First-principles data

HSE06 ΔSCF on r2SCAN geometries gives the metal atom (of those within 4 Å) whose 1s level changes most at interstitial H (charge +1) in amorphous indium gallium zinc oxide with an atomic ratio of In:Ga:Zn = 1:2:1 (remark: not checked against measurements; a learned potential made the glass; some sites include a lasting rearrangement of the glass) a 1σ of the Ga 2p CLS (N = 9 sites with Ga as that atom) of 0.34 eV, a 1σ of the In 3d CLS (N = 10 sites with In as that atom) of 0.37 eV and a 1σ of the Zn 2p CLS (N = 13 sites with Zn as that atom) of 0.33 eV.